Compound & Space group & Method & Electronic permittivity by r2SCAN \\
\hline
KCuTe & P63/mmc & r2SCAN & 6.52 \\
LaI3 & P63/m & r2SCAN & 5.19 \\
BiOI & Cmcm & r2SCAN & 6.36 \\
K2P3 & Fmmm & r2SCAN & 4.68 \\
cotunnite-type PbBr2 & Pnma & r2SCAN & 5.48 \\
Rb2P3 & Fmmm & r2SCAN & 4.35 \\
K2As & R-3m & r2SCAN & 6.52 \\
ordered In0.5Al0.5P & P1 & r2SCAN & 8.29 \\
Cs5CuAs2 & R-3m & r2SCAN & 6.59 \\
TlInBr2 & Pmmn & r2SCAN & 6.17 \\
Sr2VN3 & C2/c & r2SCAN & 6.11 \\
Ba2NH & R-3m & r2SCAN & 6.09 \\
Li2MgS2 & P63mc & r2SCAN & 3.61 \\
AgGaSi2P4 & I-4 & r2SCAN & 11.22 \\
K2NaP & P63/mmc & r2SCAN & 5.62 \\
RbAsO2 & Pbcm & r2SCAN & 3.05 \\
SrPa2O6 & I4/mmm & r2SCAN & 5.03 \\
Li2CdAl2Te5 & C2 & r2SCAN & 6.05 \\
Sr2CaF6 & P3112 & r2SCAN & 2.17 \\
Cs3SbS2F4 & P1 & r2SCAN & 2.87 \\
Sr3GeO5 & I4cm & r2SCAN & 3.42 \\
LiAuF4 & P4/mcc & r2SCAN & 2.31 \\
LuYCl6 & Cc & r2SCAN & 2.87 \\
LuHf2TaO8 & P2 & r2SCAN & 4.40 \\